DFT results

We ran hybrid DFT (HSE06) on CuLa$_{2}$SbS$_{6}$ [P2$_{1}$/c, #14] and found that its calculated bandgap energy is 0.4 eV.
When PuBi$_{2}$Tl$_{3}$Se$_{6}$ [C2/m, #12] is calculated with hybrid DFT (HSE06), the calculated bandgap energy is 1.2 eV.
We ran hybrid DFT (HSE06) on NbCs$_{5}$S$_{4}$F$_{2}$ [Amm2, #38] and found that its calculated bandgap energy is 3.8 eV.
When HfCuKTe$_{2}$S [Cmcm, #63] is calculated with r2SCAN+rVV10, the calculated bandgap energy is 0.1 eV.
When VP$_{4}$O$_{12}$ [C2/c, #15] is calculated with r2SCAN+U, the calculated bandgap energy is 1.5 eV.
When Au2Zn3Al [Cmcm] is calculated with DFT (r2SCAN), the calculated bandgap energy is 0.0 eV.
We ran hybrid DFT (HSE06) on blödite-type Na$_{2}$Ni(SO$_{4}$)$_{2}$·4H$_{2}$O and found that its calculated bandgap energy is 6.1 eV.
We ran hybrid DFT (HSE06) on Ir$_{5}$AgS$_{8}$ [F$\bar{4}$3m, #216] and found that its calculated bandgap energy is 0.0 eV.
We ran hybrid DFT (HSE06) on Rb2KMg2H7 [I4/mmm] and found that its calculated bandgap energy is 4.4 eV.
We ran hybrid DFT (HSE06) on CuIrTiMg [F$\bar{4}$3m, #216] and found that its calculated bandgap energy is 0.0 eV.
We ran hybrid DFT (HSE06) on BaPr₂CuO₅ [P4/mbm] (remark: 4f levels left out) and found that its calculated bandgap energy is 3.6 eV.
When ZnC$_{8}$O$_{4}$F$_{4}$·4H$_{2}$O [P$\bar{1}$, #2] is calculated with r2SCAN+rVV10, the calculated bandgap energy is 3.5 eV.